Calculated properties

CsYZnTe3 (cesium yttrium zinc telluride) in Cmcm; DD-r²SCANH with spin-orbit coupling; smallest vertical gap relative to the band gap E_g, both from DD-r2SCANH: 0.03 eV